Computed values

Q: What does r²SCAN give for Sn2Mn3 [Pnma] (at 300 K) (remark: metallic, and in good metals electrons carry most of the heat; the lattice part leaves out scattering by electrons, so may be too high)?
A: The electronic contribution to the thermal conductivity (WF law, PBEsol, 300 K) is 5.6 W/(m K), the a-axis lattice thermal conductivity is 2.0 W/(m K), the lattice thermal conductivity along [010] is 2.1 W/(m K) and the lattice thermal conductivity along the c axis is 1.9 W/(m K).

Q: What does HSE06 + SOC give for negative charge carriers (e⁻) in MgCu2GeSe4 [I-42m]?
A: The Seebeck coefficient at 300 K and a carrier concentration of 1e+18 cm⁻³ is -249 μV/K, the Seebeck coefficient at 300 K and a carrier concentration of 1e+19 cm⁻³ is -93 μV/K and the Seebeck coefficient at 300 K and a carrier concentration of 1e+20 cm⁻³ is -51 μV/K.